First-principles data

ordered In0.6Al0.4P0.4Sb0.6 (No. 160) was studied in GGA-PBEsol, where its frequency of the lowest Γ-point optical mode (negative values denote imaginary frequencies) equals 25.53 cm^-1.
TaPt2S3Se3 (No. 156) (under uniaxial strain of -2.4% in the [1-100] direction) was studied in r2SCAN+D3(BJ), where its frequency of the lowest Γ-point optical mode (negative values denote imaginary frequencies) equals 20.17 cm^-1.
In3GaSe2S2 (R3m) (+3% uniaxial strain along [11-20]) was studied in r2SCAN+D3(BJ), where its frequency of the lowest Γ-point optical mode (negative values denote imaginary frequencies) equals 17.90 cm^-1.
Within GGA-PBEsol, CaTiPt2Sn (No. 119) (fixed CaTiPt2Al cell) is found to have a frequency of the lowest Γ-point optical mode (negative values denote imaginary frequencies) of 84.31 cm^-1.
ordered In0.375Ga0.625Se0.625S0.375 (No. 156) (under an applied pressure of 1 GPa) was studied in HSE06+D3(BJ), where its frequency of the lowest Γ-point optical mode (negative values denote imaginary frequencies) equals 17.85 cm^-1.
MgTi5 (No. 187) was studied in HSE03, where its frequency of the lowest Γ-point optical mode (negative values denote imaginary frequencies) equals 54.17 cm^-1.
Cu3Au-type Pt3Mg was studied in r²SCAN, where its frequency of the lowest Γ-point optical mode (negative values denote imaginary frequencies) equals 117.0 cm^-1.
CuY2S3 (No. 164) was studied in SevenNet-l3i5 (machine-learned potential), where its frequency of the lowest Γ-point optical mode (negative values denote imaginary frequencies) equals -121.9 cm^-1.
CsNbO3 (No. 160) (fixed TlNbO3 cell) was studied in MACE-MPA-0 (machine-learned potential), where its frequency of the lowest Γ-point optical mode (negative values denote imaginary frequencies) equals 161.8 cm^-1.
NbZrCN (R3m) (on the lattice of VZrCN) was studied in r²SCAN, where its frequency of the lowest Γ-point optical mode (negative values denote imaginary frequencies) equals 193.2 cm^-1.
Within HSE, Ag2Cu (No. 140) is found to have a frequency of the lowest Γ-point optical mode (negative values denote imaginary frequencies) of 54.22 cm^-1.
ordered BaZn0.5Cd0.5 (No. 225) was studied in GGA-PBEsol, where its frequency of the lowest Γ-point optical mode (negative values denote imaginary frequencies) equals 60.07 cm^-1.